DFT results

According to r2SCAN ΔSCF, a Zn atom (with a share of the trapped electrons; neighbours O at 1.92, 1.99 and 2.04 Å; nearest metal Zn at 2.47 Å; 1.81 Å from the defect) at an O vacancy with one H 2.7 Å away (charge -1; as H on metal; the missing O was bonded to 1 In and 2 Zn; the metals nearest to the vacant site are Zn at 1.2 Å, Zn at 1.8 Å, In at 2.3 Å, Ga at 2.9 Å and Ga at 2.9 Å) in a-InGaZnO4 (remark: not checked against measurements; a learned potential made the glass; metals trap two of the electrons, and in HSE06 such forms are almost never as stable as charge +1; without the cell's charged background, about 0.2 eV higher per unit of positive charge) has a core-level Zn 2p binding-energy shift (relative to its element's mean in the defect-free film) of -0.41 eV.